Relaxed structures from a DFT study of an In vacancy near the interface of Al2O3 on In-terminated InP(001)

They can include metastable forms and reference structures, such as a clean host or a free molecule. Learned potentials proposed many of the starting structures, and made any amorphous part.

A periodic cell (Al116H4In111O196P96, charge -2, net moment 1 μB), relaxed in HSE06:
523
Lattice="11.8136 11.8136 0 -11.8136 11.8136 0 0.3338 0.4991 31.6408" pbc="T T T"
In -5.387 5.714 0.02
In -5.39 17.525 0.019
O -3.949 10.814 0.104
O 7.862 10.816 0.103
In -11.307 11.944 0.086
In 0.506 11.943 0.083
In -2.838 3.067 0.161
In 2.742 3.326 0.248
In -0.33 6.316 0.177
In -2.839 14.879 0.162
In 2.741 15.137 0.246
In -0.33 18.13 0.178
In -5.744 11.84 0.441
In 6.067 11.841 0.438
In -2.902 9.221 0.91
In 8.911 9.222 0.908
In -8.883 9.097 0.99
In 2.93 9.095 0.985
P 4.512 4.749 1.575
P 4.511 16.563 1.573
P -1.532 4.656 1.705
P -4.403 13.586 1.71
P 7.411 13.585 1.708
P -1.531 16.468 1.704
P 1.536 1.715 1.828
P 1.355 7.427 1.849
P -4.504 7.481 1.783
P 7.31 7.48 1.78
P 1.533 13.527 1.827
P 1.356 19.238 1.849
P -1.187 10.77 1.868
P 10.626 10.768 1.867
P -7.272 10.636 2.049
P 4.541 10.634 2.047
In 0.002 3.202 3.2
In 3.052 6.08 3.235
In -2.854 12.119 3.224
In 8.962 12.119 3.221
In -0.002 15.012 3.201
In -5.922 15.078 3.169
In 5.894 15.081 3.16
In 3.054 17.894 3.235
In -2.971 6.096 3.273
In 0.036 9.115 3.332
In -2.972 17.906 3.272
In 0.038 20.928 3.332
In -5.844 8.991 3.382
In 5.97 8.988 3.379
In -8.844 12.149 3.401
In 2.965 12.144 3.395
P -4.44 4.642 4.748
P 1.534 4.628 4.695
P -1.465 7.593 4.732
P -4.326 10.575 4.696
P 7.494 10.569 4.694
P 1.533 16.441 4.694
P -4.44 16.457 4.749
P -1.459 19.398 4.725
P -1.452 1.777 4.756
P -7.403 7.592 4.793
P 4.416 7.587 4.792
P -10.272 10.566 4.798
P 1.538 10.568 4.804
P -7.286 13.594 4.762
P -1.459 13.596 4.761
P 4.527 13.593 4.752
In 0.03 0.262 6.218
In -2.935 3.207 6.242
In 2.993 3.198 6.246
In -5.88 6.13 6.241
In 0.063 6.13 6.182
In -2.905 9.1 6.226
In 8.919 9.089 6.221
In -5.824 12.039 6.21
In 5.991 12.041 6.185
In 0.012 12.07 6.215
In 2.993 15.007 6.231
In 0.062 17.941 6.189
In 5.93 6.119 6.253
In -8.819 9.116 6.295
In 2.993 9.1 6.283
In -2.953 15.016 6.257
P 1.525 1.704 7.695
P -1.429 4.682 7.684
P 4.468 4.655 7.722
P -4.405 7.635 7.692
P 1.498 7.611 7.704
P 7.425 7.622 7.685
P -7.34 10.614 7.706
P -1.454 10.589 7.705
P 4.503 10.589 7.693
P 10.386 10.57 7.686
P -4.416 13.541 7.72
P 1.513 13.527 7.692
P 7.431 13.512 7.706
P -1.429 16.49 7.683
P 4.458 16.476 7.712
P 1.504 19.42 7.701
In 0.054 3.193 9.162
In 2.987 6.128 9.174
In -2.903 6.165 9.159
In -5.923 9.095 9.181
In 0.018 9.099 9.172
In 5.954 9.089 9.179
In 2.995 12.05 9.166
In 8.923 12.041 9.18
In -2.923 12.099 9.197
In 0.025 15 9.179
In 5.95 15.002 9.173
In -2.915 17.949 9.177
In 2.989 17.959 9.187
In 0.05 20.922 9.187
In -8.751 12.149 9.261
In -5.965 14.931 9.274
P -1.406 1.699 10.646
P -4.375 4.679 10.628
P 1.52 4.663 10.65
P 4.489 7.589 10.641
P -4.313 10.471 10.591
P -10.282 10.575 10.631
P 1.499 10.579 10.634
P 7.441 10.559 10.646
P 4.466 13.533 10.641
P -4.377 16.463 10.627
P 1.496 16.494 10.642
P -1.426 19.424 10.644
P -1.427 7.611 10.663
P -1.433 13.543 10.673
P 4.456 19.413 10.665
P -7.177 13.353 10.801
In -8.738 14.926 12
In -2.876 3.208 12.084
In 0.059 6.123 12.146
In 5.984 6.107 12.135
In -5.829 6.161 12.135
In 2.961 9.05 12.058
In 8.91 9.067 12.124
In 11.895 12.035 12.149
In 5.977 12.07 12.097
In 2.975 15.021 12.098
In -8.791 9.141 12.163
In -2.905 9.06 12.18
In 0.015 12.033 12.151
In -2.967 14.975 12.191
In 0.04 17.962 12.159
P -7.153 10.685 13.232
P -4.486 13.405 13.387
P 4.457 10.538 13.468
P 1.549 1.758 13.571
P -1.413 4.634 13.625
P 4.489 4.609 13.56
P 1.519 7.627 13.625
P 7.489 7.572 13.636
P 10.357 10.549 13.604
P -1.48 10.568 13.642
P 1.489 13.581 13.586
P 7.457 13.573 13.556
P -1.42 16.46 13.617
P 4.479 16.467 13.574
P 1.516 19.453 13.617
P -4.347 7.582 13.674
In -8.652 11.978 14.774
In -5.924 9.254 14.871
In 3.02 12.049 14.904
In 3.023 6.075 15.009
In 5.976 9.149 14.95
In 8.914 12.092 15.043
In -2.996 12.194 14.99
In -5.783 14.891 14.951
In 2.999 17.94 15.039
In 0.06 3.16 15.124
In -0.051 9.037 15.102
In 5.941 14.989 15.055
In -0.026 20.856 15.113
In -2.864 6.069 15.156
In 0.006 15.008 15.159
In -2.858 17.872 15.165
P 1.451 22.578 16.321
P 4.601 7.564 16.426
P 1.407 10.734 16.38
P -4.556 10.764 16.438
P 7.263 10.76 16.449
P -7.161 13.273 16.41
P 4.637 13.279 16.439
P 4.609 19.413 16.409
P 1.57 4.674 16.568
P -1.43 13.455 16.624
P 10.404 13.455 16.62
P -4.401 16.37 16.602
P 7.421 16.382 16.629
P 1.563 16.5 16.579
P -1.327 7.45 16.723
P -1.319 19.267 16.723
In 2.954 9.088 17.429
In 2.95 20.924 17.418
In -3.035 9.114 17.494
In 8.795 9.101 17.512
In -8.759 14.712 17.616
In 3.035 14.737 17.644
In -5.522 6.435 17.936
In -5.488 18.221 17.939
In 0.334 0.428 18.127
In 0.286 12.273 18.145
In -2.997 14.791 18.129
In 8.825 14.773 18.128
In 0.465 6.141 18.412
O 1.485 7.923 18.362
In 6.034 12.147 18.439
In -5.777 12.158 18.399
In 0.465 17.966 18.432
O 1.489 19.746 18.361
O -4.522 8.083 18.589
O 7.282 8.09 18.584
O 1.497 2.022 18.762
O 1.497 13.834 18.779
O -4.065 13.211 19.137
O 7.751 13.2 19.136
O -7.411 15.107 19.153
O 4.407 15.106 19.159
H -2.228 4.001 19.279
O -9.133 10.118 19.297
O 2.69 10.099 19.302
O -3.195 10.199 19.345
O 8.617 10.203 19.342
H -2.247 15.827 19.294
O 3.344 5.965 19.675
Al 1.308 8.971 19.744
O 3.341 17.771 19.678
Al 1.314 20.796 19.74
O -6.193 10.21 19.817
O 5.63 10.232 19.811
O -7.49 12.466 19.753
O 4.312 12.467 19.757
O 0.658 4.584 19.89
Al -4.689 9.269 19.9
Al 7.126 9.27 19.902
O 0.662 16.397 19.901
O 6.034 17.62 19.949
Al 4.561 4.797 19.99
O -0.387 9.337 20.014
O 11.501 11.781 20.05
Al 4.565 16.611 19.996
O -5.779 17.618 19.95
O -0.386 21.15 20.012
O -0.315 11.78 20.067
Al 1.097 2.909 20.217
Al 1.094 14.722 20.233
Al -1.733 10.628 20.31
Al 10.085 10.63 20.305
Al -7.838 10.816 20.308
Al 3.967 10.816 20.314
O -0.117 6.934 20.627
O -0.121 18.743 20.626
Al -7.462 14.022 20.728
Al 4.35 14.023 20.737
Al -3.885 13.219 20.941
Al 7.935 13.217 20.944
O -0.419 2.448 21.011
O -0.425 14.263 21.015
Al 3.045 6.778 21.145
O 2.241 8.303 21.105
O -5.594 13.98 21.127
O 6.222 13.974 21.121
Al 3.045 18.593 21.144
O 2.241 20.119 21.101
O 2.56 2.913 21.221
O 2.563 14.727 21.23
O -2.319 12.246 21.327
O 9.501 12.245 21.319
Al 0.399 5.479 21.375
O -4.682 8.205 21.374
O 7.127 8.207 21.373
Al 0.397 17.293 21.385
Al -5.65 6.692 21.517
Al 6.16 6.689 21.518
Al -0.869 8.322 21.5
Al -0.868 20.136 21.498
O -2.27 9.525 21.603
O -7.099 15.811 21.583
O 4.721 15.806 21.586
O -2.273 21.338 21.595
O -3.314 14.856 21.699
O 8.505 14.853 21.691
Al -0.47 12.58 21.765
Al 11.353 12.577 21.751
O -8.662 10.633 21.98
O 3.151 10.633 21.982
Al -1.583 3.232 22.13
O 2.062 5.621 22.13
O 4.502 6.885 22.135
O -4.54 11.953 22.142
O 7.28 11.951 22.139
Al -1.589 15.048 22.133
Al -5.152 15.47 22.119
Al 6.662 15.468 22.113
O 2.063 17.439 22.135
O 4.503 18.696 22.134
O -7.572 12.974 22.339
O 4.246 12.967 22.341
O -0.931 4.87 22.39
O -0.935 16.684 22.398
O -10.61 12.698 22.542
O 1.202 12.698 22.545
O -4.934 17.238 22.545
O 6.885 17.234 22.54
Al 3.026 4.054 22.58
O -1.985 7.371 22.636
Al 2.13 9.239 22.621
Al 3.024 15.869 22.587
O -1.984 19.187 22.634
Al 2.131 21.054 22.619
Al -3.377 8.55 22.669
O 0.313 9.032 22.689
Al -3.376 20.365 22.668
O 0.314 20.845 22.685
Al -5.895 12.877 22.8
Al 5.923 12.873 22.8
Al -2.894 11.506 22.997
Al 8.928 11.506 22.994
Al -8.991 12.123 22.983
Al 2.821 12.122 22.988
O -0.997 11.448 23.192
O 10.822 11.447 23.182
O -0.882 2.31 23.47
O -0.885 14.118 23.467
Al -1.607 6 23.639
O -5.354 14.476 23.57
O 6.468 14.473 23.562
Al -1.615 17.818 23.644
O 1.576 3.7 23.766
O 2.857 8.086 23.782
O -3.311 9.966 23.847
O 8.509 9.969 23.844
O 1.57 15.517 23.766
O 2.854 19.899 23.78
Al 0.975 2.021 23.944
O 4.104 4.732 23.868
Al 0.975 13.835 23.946
O 4.103 16.547 23.867
Al 3.784 6.545 23.963
O -4.25 7.692 24.022
O 7.569 7.698 24.022
Al -0.076 10.208 23.971
Al 3.779 18.359 23.958
Al -0.075 22.022 23.969
Al -4.619 5.997 24.233
O 1.753 10.313 24.232
O -3.029 12.903 24.16
O 8.791 12.903 24.156
Al -4.639 17.822 24.241
O 1.751 22.123 24.231
O -2.927 5.182 24.447
O -9.068 13.015 24.539
O 2.746 13.023 24.539
O -2.936 17.004 24.453
O -0.143 6.337 24.599
O -5.711 12.237 24.584
O 6.109 12.237 24.581
O -0.147 18.153 24.6
Al -4.532 13.536 24.788
Al 7.288 13.536 24.784
Al 1.14 5.083 24.86
O 5.273 6.837 24.859
Al 1.134 16.898 24.863
O 5.26 18.638 24.87
Al -1.581 13.456 25.111
Al 10.235 13.46 25.111
Al 2.364 8.953 25.241
Al 2.362 20.765 25.242
Al -3.678 8.95 25.282
Al 8.139 8.955 25.281
O 0.206 1.417 25.414
O 2.571 5.937 25.381
O -0.852 9.561 25.412
O 0.204 13.233 25.416
Al -6.83 16.36 25.386
Al 4.984 16.39 25.39
O -5.09 16.57 25.415
O 6.73 16.573 25.413
O 2.568 17.747 25.382
O -0.852 21.377 25.41
O -5.492 9.565 25.591
O 6.325 9.57 25.59
O -2.407 7.587 25.757
O -2.406 19.404 25.759
Al -3.355 4.129 25.908
Al -0.49 7.755 25.869
Al -3.36 15.943 25.907
Al -0.492 19.57 25.871
O -1.657 3.323 25.997
Al 5.375 8.163 26.048
O -1.66 15.135 25.995
Al -6.443 8.158 26.05
Al -5.769 11.245 26.06
Al 6.046 11.25 26.059
Al -8.166 13.202 26.056
Al 3.649 13.216 26.055
O -7.256 14.775 26.131
O 4.557 14.792 26.13
O -4.038 14.305 26.232
O 7.779 14.304 26.229
O 0.998 4.28 26.45
O 1.209 8.305 26.375
O 3.694 8.744 26.357
O 1.206 20.118 26.377
O 3.691 20.555 26.359
O -2.122 12.282 26.505
O 9.692 12.285 26.504
O 0.993 16.094 26.452
O -7.277 11.82 26.747
O 4.539 11.832 26.741
O -3.256 9.724 26.885
O 8.559 9.727 26.885
Al -1.578 10.519 26.88
Al 10.237 10.521 26.88
Al 0.715 0.976 26.998
O 4.461 5.322 27.008
Al 0.716 12.79 26.998
O 4.459 17.146 27.018
Al 2.58 5.086 27.135
Al 2.577 16.9 27.137
Al -0.435 3.593 27.248
O -0.753 6.539 27.206
Al -2.517 6.648 27.24
O 6.526 7.458 27.249
O 0.217 11.177 27.243
Al -0.44 15.405 27.249
O -0.755 18.352 27.207
Al -2.519 18.461 27.239
O 0.215 22.99 27.245
O -5.291 7.459 27.254
O -9.458 13.247 27.306
O 2.356 13.252 27.304
O -3.211 5.058 27.444
O -4.913 12.087 27.415
O 6.902 12.089 27.416
O -3.212 16.871 27.444
Al -3.428 13.111 27.595
Al 8.387 13.112 27.595
Al 2.567 8.084 27.741
Al 2.565 19.899 27.744
Al -7.043 15.458 27.889
Al 4.771 15.464 27.888
O -0.303 1.997 28.05
O 1.898 6.425 28.106
O -0.305 13.81 28.05
O 1.896 18.239 28.108
Al -4.177 8.867 28.246
Al 7.639 8.868 28.245
Al 5.519 6.327 28.264
Al 5.517 18.145 28.272
O 3.033 3.793 28.36
O -1.024 9.432 28.418
O 3.032 15.608 28.361
O -1.024 21.245 28.419
O 4.125 7.547 28.536
Al -6.457 12.178 28.536
Al 5.357 12.184 28.534
O 4.122 19.366 28.543
Al 0.247 6.137 28.563
O -5.738 9.685 28.64
O 6.076 9.681 28.637
O -6.963 13.894 28.63
O 4.85 13.898 28.627
O -5.695 16.443 28.641
O 6.118 16.447 28.643
Al 0.244 17.95 28.564
O -2.996 7.481 28.659
O -3.299 14.504 28.748
O 8.51 14.506 28.747
O -2.997 19.296 28.659
O -0.16 4.433 28.824
O 1.977 9.53 28.846
Al 0.385 10.372 28.773
O -0.163 16.246 28.825
O 1.975 21.344 28.849
Al 0.384 22.186 28.775
Al -8.782 13.74 28.937
Al 3.032 13.743 28.935
Al -3.97 16.078 28.915
Al 7.843 16.08 28.915
O -2.628 12.149 29.055
O 9.186 12.152 29.056
O -8.151 11.948 29.332
O 3.664 11.949 29.327
Al -1.167 13.039 29.426
Al 10.649 13.04 29.426
Al -6.664 8.556 29.57
Al 5.15 8.551 29.565
Al -1.824 8.409 29.672
O -3.35 9.556 29.743
O 8.464 9.558 29.743
Al -1.823 20.223 29.672
O -0.354 7.116 29.817
O -0.355 18.929 29.818
O -5.737 7.086 29.946
O 6.077 7.082 29.942
O -0.039 11.711 29.907
O -0.039 23.526 29.909
Al -8.811 10.507 29.963
Al 3.005 10.507 29.958
Al -3.801 11.214 29.987
Al 8.013 11.216 29.986
O -5.395 12.041 30.027
O 6.418 12.042 30.025
O 1.708 2.149 30.14
O 1.708 13.962 30.139
Al 0.55 3.496 30.183
Al 0.548 15.307 30.183
O -3.728 4.832 30.629
O -3.729 16.644 30.629
O -0.934 2.501 30.724
O -7.667 9.375 30.709
O 4.146 9.372 30.704
O -0.934 14.311 30.725
H -7.574 14.863 30.85
H 4.239 14.854 30.853
O 1.264 4.736 31.207
O 1.265 16.547 31.206
O -1.466 8.447 31.425
O -9.712 10.842 31.426
O 2.105 10.843 31.422
O -1.465 20.261 31.424
